Calculated properties

We ran r²SCAN on r²SCAN+rVV10 geometries on a slab model of the tetragonal HfO2 (101) surface (P42/nmc, free-standing, 6 cation layers) (indexed on a 3.6 × 3.6 × 5.2 Å cell, bare, doped with 1 Ce for Hf per 45 Å² cell, dopants in the outermost cation layer) (remark: not checked against measurements; the doped film is only metastable) and found that its solution energy (taking up fluorite CeO2 and giving off monoclinic HfO2) is -0.813 eV per Ce and its change in vacuum-level offset upon doping (face nearer the dopants minus far face) is -0.43 eV.